Simulation summary

## rhombohedral BaTiO₃ (R3m), +2.4% biaxial strain in the (0001) plane
r2SCANh results
calculated band gap: 3.85 eV
experiment: unstrained BaTiO3 (perovskite, P4mm): band gap 3.3 eV (approximate)

## PtAg₃ intermetallic (Pm3̄m), +2% uniaxial strain along [001]
HSE results
remark: without LO-TO splitting
highest zone-center phonon: 173 cm⁻¹

## CdMg₂SO₂ (Cm)
HSE results
calculated band gap: 1.65 eV

## MgB₂GeO₆ (R3̄)
r²SCAN results
remark: without LO-TO splitting
highest zone-center phonon: 1251 cm⁻¹

## ordered Cd₀.₈Hg₀.₂Se (I4̄m2)
GGA-PBEsol results
bulk modulus: 52 GPa

## PtPd₆Au intermetallic (Fm3̄m)
r²SCAN results
density of states within about 0.2 eV of the Fermi level: 1.553 states/eV per atom

## Cd4SeTe3 (Cmmm)
r²SCAN results
lowest optical phonon at the zone centre (negative if imaginary): -51.72 cm⁻¹

## zincblende BeTe, +3.38% shear strain between [110] and [001]
GGA-PBEsol results
energy relative to the unstrained cell: 3.964 meV/atom
shear stress: 1.700 GPa

## Cr7Ge (Pm-3), +1% biaxial strain in the (001) plane, other dimensions held
HISS results
density of states within about 0.2 eV of the Fermi level: 0.480 states/eV per atom
energy relative to the unstrained cell: 4.872 meV/atom
mean in-plane stress, positive in tension: 6.772 GPa

## W₂RuNi intermetallic (Pmm2), +2% uniaxial strain along [001]
AM05 results
mean Fermi velocity: 3.446 10⁵ m/s
energy relative to the unstrained cell: 5.602 meV/atom
uniaxial stress, positive in tension: 6.672 GPa

## molybdenum niobium sulfide (MoNb₂S₆) (R3̄)
HISS results
calculated band gap: 0.00 eV

## yttrium silver tin sulfide (YAgSn₂S₄) (P2/m)
r²SCAN results
remark: without LO-TO splitting
highest zone-center phonon: 281 cm⁻¹

## ordered Al₀.₅In₀.₂₅Ga₀.₂₅ (P4/mmm)
GGA-PBEsol results
remark: without LO-TO splitting
highest zone-center phonon: 223 cm⁻¹

## LuGa2N3 (Imm2)
SevenNet-0+D3(BJ) (machine-learned potential) results
bulk modulus: 150 GPa

## Pb2HfZrO6 (P1), at 1.5 GPa
GGA-PBEsol results
remark: without LO-TO splitting
highest zone-center phonon: 780 cm⁻¹

## CaCuTeF (P4/nmm), +0.75% biaxial strain in the (001) plane
vdW-DF3-opt2 results
volume: 18.7 Å³ per atom